Calculated properties

With r2SCAN meta-GGA, we obtain for NiPdGeSi (Pmn21) (remark: doubtful) an electronic density of states near the Fermi level (within about 0.2 eV) of 0.251 states/eV per atom. Calculations on Sr3Ga2SnGe (Imm2) with PET-OMAD-S (machine-learned potential) yield a lowest optical-branch frequency at the BZ center (negative for an imaginary mode) of 43.77 cm-1. With rMS-RPBEl, we obtain for VRh4 intermetallic (I4/m) a volume per atom of 13.6 Å³ per atom. With PET-OMat-S (machine-learned potential), we obtain for ordered CdS0.5Se0.5 (R3m) (under biaxial strain of -3% in the (0001) plane) an E_strained − E_unstrained of 13.87 meV atom⁻¹ and a mean in-plane normal stress in the tension-positive convention of -2.698 GPa. With PET-OMat-S (machine-learned potential), we obtain for Au4Al3 intermetallic (I4/mmm) (remark: without LO-TO splitting) a maximum zone-center phonon frequency (no LO-TO splitting) of 336 cm-1. With PET-OMAD-S (machine-learned potential), we obtain for ordered Ge0.1Si0.9 (I-4) an arithmetic mean of the Voigt and Reuss shear moduli of 49.59 GPa, a VRH-averaged elastic modulus E of 124.7 GPa, a c11 of 142.8 GPa, a c12 of 52.18 GPa, a c13 of 61.58 GPa and a c33 of 133.6 GPa. With DFT (PBEsol), we obtain for SnZrI6 (R-3) a heat of formation of -0.96 eV atom⁻¹. With PET-OMat-S (machine-learned potential), we obtain for Bi6La3SbAs2 (C2/m) ((010) biaxial strain, ε∥ = +1%, ε⊥ = 0) (remark: doubtful: it relaxed to a cell whose proportions differ from the given one's by over 8%; without LO-TO splitting) a maximum zone-center phonon frequency (no LO-TO splitting) of 140 cm-1.